Cs2MnF2Cl4 (I4/mmm)
functional: GW (G0W0@HSE06)
theoretical band-gap energy: 4.19 eV

NaIn₂I₃ (Immm)
functional: DFT (PBEsol)
S-wave velocity of the polycrystalline material: 1.168 km/s
Debye characteristic temperature from elastic data: 116.6 K

Pb₂Sn₂Se₂TeS (Cm)
functional: hybrid DFT (HSE06)
formation energy from the elements: -0.44 eV atom⁻¹

ferroelectric lithium metaniobate, uniaxial strain ∥ [0001]: -1.2%
functional: hybrid DFT (HSE06)
theoretical band-gap energy: 5.05 eV
measured: unstrained LiNbO3 (trigonal, R3c): band gap = 4.2 eV (single crystal)

B₅N₃PAs (Imm2)
functional: PET-OMat-S (machine-learned potential)
remark: without LO-TO splitting
highest optical phonon frequency at Γ: 976 cm⁻¹

RbGaGeBr₆ (P312)
functional: DFT (r2SCAN)
V/N: 35.7 Å3/atom

Pb₂CdS₂Se (Cm)
functional: DFT (LDA)
electron effective mass: 0.24 m₀

W₂AlInO₈ (Cm)
functional: HISS
Voigt–Reuss–Hill shear modulus: 125.0 GPa
VRH Young's modulus: 321.0 GPa
maximum phonon frequency at Γ (simulation cell): 911.6 cm⁻¹
VRH Poisson's ratio: 0.284
polycrystalline P-wave velocity: 7.079 km/s
S-wave velocity of the polycrystalline material: 3.886 km/s

Ti₂HgCl₄ (C2/m), under an applied pressure of 0.5 GPa
functional: r²SCAN+D3(BJ)
minimum optical phonon frequency ω_min at the Γ point (imaginary modes negative): 13.61 cm⁻¹

NbWAl (Imma)
functional: OFR2
V/N: 16.3 Å3/atom

Ga₆Se₅S (P3m1), under an applied pressure of 3 GPa
functional: MACE-MPA-0+D3(BJ) (machine-learned potential)
remark: without LO-TO splitting
highest optical phonon frequency at Γ: 325 cm⁻¹

Ag₂CdPbS₂Se₂ (Fmm2)
functional: hybrid DFT (HSE06)
V/N: 27.2 Å3/atom